Computed values

Q: What does DFT (PBEsol) give for Pt substituting for Mn in MnCo2Sn [Fm-3m] (1 in 8)?
A: The total magnetization of the cell is 38.99 μ_B and the max. atomic spin moment ms is 3.211 μ_B.

Q: What does r²SCAN+rVV10 give for manganese substituting for tin (MnSn) in ilmenite-type calcium tin oxide (substitution level 1/6)?
A: The total magnetization of the cell is 3 μ_B and the max. atomic spin moment ms is 2.706 μ_B.

Task: estimate the DFT (r2SCAN) result for a neutral yttrium self-interstitial (Y_i) in In2YRbI6 [R3, #146] (calculated in a cell of 30 atoms).
Answer: total magnetization of the cell 0.998 μ_B and max. atomic spin moment ms 0.294 μ_B

Task: estimate the optB86b-vdW result for Te substituting for Cl in K4AuCl3 [Pm-3m] (1 in 12).
Answer: total magnetization of the cell 0.999 μ_B and max. atomic spin moment ms 0.399 μ_B